Ca₂Zn₅Si₃ in P4̄m2
functional: r²SCAN
interband contribution to ε_2 at 0.5 eV: 36
interband contribution to ε_2 at 0.75 eV: 24
interband contribution to ε_2 at 1 eV: 22
interband contribution to ε_2 at 1.25 eV: 26
interband contribution to ε_2 at 1.5 eV: 26
interband contribution to ε_2 at 2 eV: 24

Mg₅Pd₆Zn in Immm
functional: r²SCAN
interband contribution to ε_2 at 3 eV: 6.0
interband contribution to ε_2 at 5 eV: 4.4

Sc₃RhPdPtGa₃ in P6̄
functional: r²SCAN
interband contribution to ε_2 at 3 eV: 15
interband contribution to ε_2 at 5 eV: 8.4

LaCu3Al2 in Cmcm
functional: r²SCAN
interband contribution to ε_2 at 3 eV: 12
interband contribution to ε_2 at 5 eV: 7.4

La3ScO in Pm-3m
functional: r2SCAN+rVV10
interband contribution to ε_2 at 3 eV: 6.1
interband contribution to ε_2 at 5 eV: 3.6

Ta₄InSnC₂ in P6̄m2
functional: r²SCAN
interband contribution to ε_2 at 0.5 eV: 56
interband contribution to ε_2 at 0.75 eV: 41
interband contribution to ε_2 at 1 eV: 41
interband contribution to ε_2 at 1.25 eV: 32
interband contribution to ε_2 at 1.5 eV: 21
interband contribution to ε_2 at 2 eV: 15

Zr₂Pt₂Ag in P4/mbm
functional: r²SCAN
interband contribution to ε_2 at 3 eV: 14
interband contribution to ε_2 at 5 eV: 9.0

Ca₂Pd₄AgSb₃ in P4̄m2
functional: r²SCAN
interband contribution to ε_2 at 0.5 eV: 56
interband contribution to ε_2 at 0.75 eV: 29
interband contribution to ε_2 at 1 eV: 22
interband contribution to ε_2 at 1.25 eV: 18
interband contribution to ε_2 at 1.5 eV: 16
interband contribution to ε_2 at 2 eV: 8.8

ScZrMo₂C₃ in Cm
functional: r²SCAN
interband contribution to ε_2 at 0.5 eV: 38
interband contribution to ε_2 at 0.75 eV: 41
interband contribution to ε_2 at 1 eV: 26
interband contribution to ε_2 at 1.25 eV: 22
interband contribution to ε_2 at 1.5 eV: 22
interband contribution to ε_2 at 2 eV: 21

LaNiZnGa₂ in Imm2
functional: r²SCAN
interband contribution to ε_2 at 0.5 eV: 66
interband contribution to ε_2 at 0.75 eV: 47
interband contribution to ε_2 at 1 eV: 34
interband contribution to ε_2 at 1.25 eV: 26
interband contribution to ε_2 at 1.5 eV: 20
interband contribution to ε_2 at 2 eV: 15

Pd₃PtSn in Pnma
functional: r²SCAN
interband contribution to ε_2 at 0.5 eV: 89
interband contribution to ε_2 at 0.75 eV: 83
interband contribution to ε_2 at 1 eV: 50
interband contribution to ε_2 at 1.25 eV: 36
interband contribution to ε_2 at 1.5 eV: 34
interband contribution to ε_2 at 2 eV: 23

Ni₃Zn in C2/m
functional: r²SCAN
interband contribution to ε_2 at 0.5 eV: 66
interband contribution to ε_2 at 0.75 eV: 43
interband contribution to ε_2 at 1 eV: 38
interband contribution to ε_2 at 1.25 eV: 28
interband contribution to ε_2 at 1.5 eV: 24
interband contribution to ε_2 at 2 eV: 18

Y₂Au₃Al₄Sn in P4̄m2
functional: r²SCAN
interband contribution to ε_2 at 3 eV: 16
interband contribution to ε_2 at 5 eV: 6.7

Sr₂Pt₇ in R3̄m
functional: r²SCAN
interband contribution to ε_2 at 0.5 eV: 85
interband contribution to ε_2 at 0.75 eV: 52
interband contribution to ε_2 at 1 eV: 44
interband contribution to ε_2 at 1.25 eV: 37
interband contribution to ε_2 at 1.5 eV: 34
interband contribution to ε_2 at 2 eV: 22

NiSc₆Se₅ in C2/m
functional: r²SCAN
interband contribution to ε_2 at 3 eV: 6.5
interband contribution to ε_2 at 5 eV: 8.3

Pa₃Ni₄Si₄ in Immm
functional: r²SCAN
interband contribution to ε_2 at 3 eV: 13
interband contribution to ε_2 at 5 eV: 9.1